Computed values

low-density a-InGaZnO4 (ρ = 4.75 g/cm³), Ga atom (bonded to 4 O; 3.63 Å from the defect) at interstitial H (charge +1; as a hydroxyl; nearest metals In at 2.5 Å, In at 2.5 Å, Zn at 2.6 Å, In at 2.7 Å and In at 2.7 Å) | r2SCAN (remark: not checked against measurements; a learned potential made the glass; without the cell's charged background, about 0.2 eV higher per unit of positive charge; with the core hole its sign may differ) | initial-state Ga 1s core-level binding energy shift relative to the Ga average in the defect-free film -0.10 eV | initial-state Ga 1s core-level shift (CLS) from the same atom's binding energy in the pristine structure 0.24 eV